DFT results

the reaction Ru(acac)2(CO)2* → Ru(acac)(CO)2* + acac* on Ru(0001) precovered with 23.9 B per nm², 1.59 nm² cell, acac: acetylacetonate by r2SCAN+rVV10//rev-vdW-DF2 (remark: the same calculation in rev-vdW-DF2 missed its lab check on clean surfaces' barriers; the surface itself rearranges; the search may have missed a lower arrangement of the layer; only an estimate, as no saddle converged; the clean surface's value is doubtful; it binds differently on the clean surface) => ΔEa,app (covered − clean), with gas-phase reference states 2.83 eV